First-principles data

crystal  space group  system  method  result
Li3Ti3As4  P-3m1  -  r2SCAN  volume 16 Å³ per atom
Ni2Te  Cmcm  -  r2SCAN+rVV10  volume 17 Å³ per atom
CsRbO  Pnma  -  r2SCAN  density 4.08 g/cm³; energy above competing phases 30 meV/atom; cohesive energy 2.48 eV/atom
Ba2Fe6Cu3As7  Imm2  -  r2SCAN  largest atomic moment 2.93 μB; magnetisation 0.00 T; size of the spin polarisation at Fermi level 0.0 %; lead of parallel spins over the best other order -211 meV per magnetic atom
KOs2O6  P4/mmm  -  r2SCAN  density 7.18 g/cm³; energy above competing phases 94 meV/atom; cohesive energy 5.03 eV/atom; states at Fermi level 0.38 per eV per atom
Lu4Ge2O  I4/mmm  -  r2SCAN  shear modulus 53.9 GPa; Young's modulus 136 GPa
α-HfNI  -  -  r2SCAN+D3  formation energy -1.7 eV per atom
Cs2AgI3  Cmc21  -  PBE  formation energy -1.1 eV per atom
LaIrPtAl2  I4mm  -  PBE  magnetic moment 0.0 μB per atom
BaAl2O4  P6322  temperature: 1200  PET-MAD corrected by r2SCAN, by classical dynamics at 300 K  linear thermal expansion at 300 K in dynamics under a potential corrected by DFT 10.2 10⁻⁶/K
layered perovskite Li2SrTa2O7  Cmcm  -  r2SCAN  formation energy -3.0 eV per atom
LaMgSn  Pnma  -  r2SCAN  volume 28 Å³ per atom